Computed values

Formula  Symmetry  Theory  Compression modulus [GPa]
Ga₂Mg₃S₆  R3, rhombohedral  r²SCAN  42
ordered K₀.₅Na₁.₅HfO₃  P6₃/mcm, hexagonal  r²SCAN  81
Sn₃Ti₇H₂  Cmmm, orthorhombic  r²SCAN  114
Ga₄HgSb₄Te  Cm, monoclinic  r²SCAN+rVV10  52
Co₄Cu₃BiO₁₂  Im3̄, cubic  r²SCAN+U  243
Mo₂Ho₂C₃  C2/m, monoclinic  r²SCAN  170
CuZr₂Hf  Cmcm, orthorhombic  r²SCAN  109
Ag2MgSiSe4  I-42m  r²SCAN  54
ZnV₇  R3̄m, rhombohedral  r²SCAN  135
Ni2CuSi4  R-3m  r²SCAN  152
HfWSi  P-62m  r²SCAN  207
Rh2Ag  P-3m1  r²SCAN  196